{"compound": "N on O's site in amorphous In-Ga oxide (In:Ga = 2:1)", "system": "at an O site originally bonded to In at 2.14 Å, In at 2.16 Å, In at 2.20 Å, In at 2.38 Å, Fermi level at the conduction band minimum, against ½N2 and ½O2", "method": "HISS", "remark": "a learned potential made the glass; not checked against measurements, and a related check on crystals missed; one site in one model", "charged-state formation energy (q = +1) [eV]": 5.54, "charged-state formation energy (q = -1) [eV]": 3.51}